Computed values

| crystal | space group | system | functional | result |
|---|---|---|---|---|
| rutile O2Ru | - | biaxially strained by +2% in the (001) plane, cell otherwise fixed | PBEsol | density of states N(E) averaged over approximately EF ± 0.2 eV 0.627 states/eV per atom; energy relative to the unstrained structure 13.57 meV/atom; mean in-plane stress (negative in compression) 10.55 GPa |
| AlIr | P3m1, No. 156 | (0001) plane strained biaxially by -3% | r²SCAN | density of states N(E) averaged over approximately EF ± 0.2 eV 0.534 states/eV per atom |
| CoGe3Pt3Si | Pm, No. 6 | - | PBEsol | density of states N(E) averaged over approximately EF ± 0.2 eV 0.313 states/eV per atom |
| AlGaNSb | P3m1, No. 156 | - | vdW-DF-cx | density of states N(E) averaged over approximately EF ± 0.2 eV 0.264 states/eV per atom |
| AlCo | P213, No. 198 | (111) plane strained biaxially by +4.5% | r²SCAN+rVV10 | density of states N(E) averaged over approximately EF ± 0.2 eV 0.770 states/eV per atom |
| WHfS3Te | P3m1 | at 1 GPa | r²SCAN+rVV10 | density of states N(E) averaged over approximately EF ± 0.2 eV 0.390 states/eV per atom |
| AlBAs2 | P-3m1 | - | PBE+D3(BJ) | density of states N(E) averaged over approximately EF ± 0.2 eV 0.343 states/eV per atom |
| B2Co3Ni | Fmm2, No. 42 | +1.5% [010] uniaxial strain | vdW-DF-cx | density of states N(E) averaged over approximately EF ± 0.2 eV 1.197 states/eV per atom; DOS spin polarization near EF -48.92 %; maximum site-projected spin moment 0.775 μB |